Computed values

cubic diamond (C), substitutional manganese, charge 0, spin 1/2, about D2d symmetry, nucleus: C with 4 C at 1.54 to 1.55 Å, 2.96 Å from the atom with the most spin, mean of 4 alike | r2SCAN on HSE06 geometries (remark: in a test radical the isotropic part was over 25% off the all-electron value) | isotropic ¹³C hyperfine coupling a: -1.00 MHz | axial ¹³C hyperfine coupling b (A∥ = a + 2b): 0.86 MHz
amorphous SiO2 with 4.1 OH per nm², band of the O-C stretch of CH3 bonded to O (mixed with the Si-O stretch of O bonded to Hf and Si; 2 modes per cell) at the reacting site after the step O-H* + O-Hf(OMe)3* → (O)2Hf(OMe)2* + MeOH (earlier: Hf(OMe)4 monomer binds at O-H and loses OMe as MeOH), 1.5 nm² cell | r2SCAN+rVV10 (remark: not checked against measurements; one small patch, and a learned potential made the glass; the product may have lower forms) | infrared intensity (per cell, field normal to the surface): 500 km/mol
non-crystalline HfAl2O5, reaction Hf-O + H2 → Hf-H + H-O of one molecule with one Hf-O bond, for one 2 Å bond chosen as representative, with 7 O around the Hf under attack and 1 Al plus 2 Hf around the leaving O, at 103° and 121° to the bond | transition-state theory on r2SCAN+rVV10 (remark: not checked against measurements; a learned potential made the glass; includes the molecule's move from another atom, where it may react more easily; the attacked bond doesn't fully break; no tunnelling or back reaction) | log10 of the prefactor in s⁻¹ (including the zero-point term, 25 °C): 13.6 | log10 of the prefactor in s⁻¹ (including the zero-point term, 400 °C): 13.1 | log10 of the prefactor in s⁻¹ (including the zero-point term, 900 °C): 12.9
bare Ta(110) substrate, ordered monolayer of the alcohol C18H38O (R-OH → RO* + ½ H2, R = octadecyl), 3.72 molecules per square nanometre, with 2 in the computational cell | rev-vdW-DF2 (remark: this kind of calculation missed its lab check; such tilts were far too large) | mean tilt of the tails from the surface normal: 49 degrees
B2Nb in P6/mmm, zinc incorporated on the boron sublattice | r²SCAN (remark: not checked against measurements; the ideal crystal is unstable in this method) | solution energy (against bulk Zn and bulk B): 2.61 eV
H-terminated Si(100)-(2×1) (initially one H per dimer atom) with 6.8 H atoms per nm² replaced by Br, recoil ejection of SiBr from the surface, whole SiBr group kicked along the outward surface normal, 3 Si–Si bonds to the surface, group's Si atom 2.10 Å below the topmost atom, 1.18 nm² cell, 0 K | r²SCAN (remark: this method missed its lab check on differences between elements' cohesive energies) | frozen-atom removal energy (to take neutral SiBr far away with every atom frozen): 6.16 eV
hydroxylated h-La2O3(0001) slab carrying 10.0 OH groups per nm², band of the O-H stretch of OH bonded to three La (3 modes per cell) at the reacting site after the step O-H* + MoO2Cl2 → O-MoO2Cl* + HCl, A_cell = 1.2 nm² | r2SCAN+rVV10 (remark: not checked against measurements; one of several forms of this termination; the product may have lower forms) | infrared intensity (per cell, field normal to the surface): 24 km/mol
Ta(NMe2)5 adsorbed on bare TiN(111), ending in Ti, coverage 0.68 per nm², reacted: split into TaC8H22N4 (on Ti), 2 × H (on Ti) and C2H6N (on Ti), 1 Ta-N and 2 C-H bonds opened and 1 Ta-H bond formed | vdW-DF2 (remark: the same calculation in r2SCAN+rVV10 missed its lab check; other products may be lower) | reactive adsorption energy from the gas (negative if exothermic): -5.16 eV
gas-phase dissociative electron attachment e⁻ + BMe2(CH2Ph) → BMe(CH2Ph) + CH3⁻ | B2GP-PLYP-D3(BJ)//ωB97X-D3(BJ) (remark: not checked against measurements) | thermochemical threshold energy at 0 K: 4.40 eV
excess Ca atom in non-crystalline ZrO2, charge state +2, EF at midgap, averaged over the lowest-energy site of each cell | HSE06 on r2SCAN geometries (remark: not checked against measurements; a learned potential made the glass) | solution energy (against a free Ca atom): -6.69 eV
wurtzite ZnO in P63mc, Cu on Zn's site next to Mg on Zn's site, charge +1, spin 1, about C1 symmetry | DD-PBE0 on HSE06 geometries | net spin on all the Cu atoms: 1.00 electrons | net spin on all the Mg atoms: 0.00 electrons | net spin on all the O atoms: 0.96 electrons | net spin on all the Zn atoms: 0.04 electrons
initially bare rutile SnO2(110), after replacing 4.7 O per nm² by S, reaction O(surface) + 1/2 S2(g) → S(surface) + 1/2 O2(g), A = 1.29 nm² per surface cell | HSE06//r2SCAN+rVV10 (remark: not checked against measurements; sensitive to the slab's thickness) | mean reaction energy (from zero up to this coverage): 1.13 eV
GeSi3 in P-4m2, Ce on Ge's site, an ordered alloy | DD-RSH-CAM | distance from the Ce atom to its nearest neighbour, Si (charge +1): 2.75 Å | displacement of the Ce atom from the lattice site (charge +1): 1.03 Å | distance from the Ce atom to its nearest neighbour, Si (charge 0): 2.80 Å | displacement of the Ce atom from the lattice site (charge 0): 1.05 Å | distance from the Ce atom to its nearest neighbour, Si (charge -1): 2.79 Å | displacement of the Ce atom from the lattice site (charge -1): 1.02 Å
complex of Ti(CH3)I3 with Ga(CH3)2I formed when TiI4 and Ga(CH3)3 exchange ligands in the gas phase, S = 0 | ωB97X-D3(BJ) | Ti-I distance (bond that the reaction breaks): 2.76 Å | Ti-I Mayer bond order (bond that the reaction breaks): 0.72 | Ga-C distance (bond that the reaction breaks): 4.37 Å | Ga-C Mayer bond order (bond that the reaction breaks): 0.00 | Ti-C distance (bond that the reaction forms): 2.01 Å | Ti-C Mayer bond order (bond that the reaction forms): 1.26
SiO2/Si0.5Ge0.5(001) strained to Si, interstitial H (charge +1; 1.8 Å into the Si0.5Ge0.5 from the interface; nearest its centre are H at 0.0 Å, Si at 1.7 Å and Si at 1.7 Å) in a stack | PBEsol on HSE06 geometries (remark: atoms' shifts narrowly missed their lab check; one small model of the interface; the alloy is an ordered stand-in; includes a wider rearrangement of the stack) | initial-state Si 2p binding-energy shift caused by the defect (one atom 1.7 Å from the defect's centre, the lower in value of 2 sorts there): 1.23 eV | initial-state Si 2p binding-energy shift caused by the defect (one atom 1.7 Å from the defect's centre, the higher in value of 2 sorts there): 1.29 eV | initial-state O 1s binding-energy shift caused by the defect (one atom 2.5 Å from the defect's centre, the lower in value of 2 sorts there): 0.74 eV | initial-state O 1s binding-energy shift caused by the defect (one atom 2.5 Å from the defect's centre, the higher in value of 2 sorts there): 0.85 eV | initial-state O 1s binding-energy shift caused by the defect (one atom 2.6 Å from the defect's centre): 0.65 eV | initial-state Si 2p binding-energy shift caused by the defect (one atom 3.2 Å from the defect's centre): 0.78 eV
amorphous In-Ga-Zn oxide (In:Ga:Zn = 2:1:2), O atom (bonded to 2 Ga and 2 Zn; 3.93 Å from the defect) at an O vacancy with one H 2.3 Å away (charge -1; as H on metal; the missing O was bonded to 2 In and 1 Zn; the metals nearest to the vacant site are In at 1.6 Å, In at 1.8 Å, Zn at 2.3 Å, Zn at 2.8 Å and Zn at 3.3 Å) | LAK on r2SCAN geometries (remark: such values missed their lab check; a learned potential made the glass; metals trap two of the electrons, and in HSE06 such forms are almost never as stable as charge +1) | quadrupole coupling C_Q of ¹⁷O: 1.52 MHz
an extra Sb atom in phosphosilicate glass with one P to eight Si, charge +2, Fermi level at mid-gap, mean over cells' lowest sites | r²SCAN (remark: not checked against measurements; the glass is a bond-switching model) | solution energy (against bulk Sb): 3.96 eV | solution energy (against a free Sb atom): 1.42 eV
β-Ga2O3, aluminum incorporated on the gallium sublattice adjacent to tin incorporated on the gallium sublattice, charge +1, on the Ga site with 6 O at 1.94 to 2.07 Å, atom: O with 2 Ga at 1.90 to 2.07 Å, 1 Al at 2.05 Å and 1 Sn at 2.11 Å, 2.1 Å from the defect | HSE06 ΔSCF on r2SCAN geometries (remark: such values missed their lab check) | core-level O 1s binding-energy shift (relative to the same site in the perfect crystal): 0.75 eV | core-level O 1s binding-energy shift (relative to the mean over O's sites in the perfect crystal): 0.85 eV
NH2 adsorbed on AlN(10-10), with one F on each top Al and one H on each top N, intact molecule, surface coverage 1.08 nm^-2 | r2SCAN+rVV10 | shortest hydrogen bond (N-H···N, from the surface's H to the acceptor): 2.21 Å | largest change in N-H bond length on adsorption: -0.002 Å
ferroelectric orthorhombic HfO2, nitrogen incorporated on the oxygen sublattice adjacent to silicon incorporated on the hafnium sublattice, charge 0, spin 1/2, on the O site with 3 Hf at a mean 2.10 Å, about C1 symmetry, nucleus: Si with 4 O at 1.69 to 1.97 Å and 1 N at 1.83 Å, part of the defect, 1.83 Å from the atom with the most spin | HSE (remark: this charge is never the stable one; the electron may be partly the host's own) | net spin on the atom (in its Voronoi cell): -0.012 electrons | net s spin on the atom (in its PAW sphere): -0.005 electrons | net p spin on the atom (in its PAW sphere): -0.008 electrons | net d spin on the atom (in its PAW sphere): -0.001 electrons
amorphous In-Zn mixed oxide with a molar In-to-Zn ratio of 1:5, Zn atom (bonded to 4 O; to 5 O without the defect; 3.66 Å from the defect) at an O vacancy (charge +2; the missing O was bonded to 2 In and 2 Zn; nearest metals In at 2.2 Å, Zn at 2.2 Å, In at 2.4 Å, Zn at 2.5 Å and Zn at 3.2 Å) | LAK on r2SCAN geometries (remark: such values missed their lab check; a learned potential made the glass; the structure isn't a minimum in HSE06) | quadrupole coupling C_Q of ⁶⁷Zn: 22.1 MHz
GaN, indium incorporated on the gallium sublattice adjacent to the nitrogen self-interstitial, M_tot = 1 μ_B at q = 0, M_tot = 0 μ_B at q = -1 | r²SCAN (remark: the pair isn't bound at some charges; such energies were too low in their lab check) | vertical photoionization energy (electron release from charge -1): 1.09 eV | vertical emission energy if radiative (hole capture at charge -1): 1.28 eV
oxidation of the Ga–As bond in the GaAs cluster model Ga(OH)2(H2O)-AsH2 by H2O2 in aqueous solution, extra explicit H2O: 3, etchant: 1 M, path: alternative to the lowest found, mechanism: one-step oxidation | DLPNO-CCSD(T)/CBS//B3LYP-D4 plus ωB97M-V/SMD solvation (remark: this method missed its lab check; the metal has fewer neighbors than in many solids, so may react far more easily than its film; the metal may hold too few waters; ωB97M-V's barriers on metals are below measured ones) | Gibbs energy barrier at 25 °C (largest rise from the reactants or any minimum reached first): 109.5 kJ/mol
RuSi in Pm-3m, germanium incorporated on the silicon sublattice | RPBE on r2SCAN geometries (remark: not checked against measurements) | solution energy (against bulk Ge and bulk Si): 0.90 eV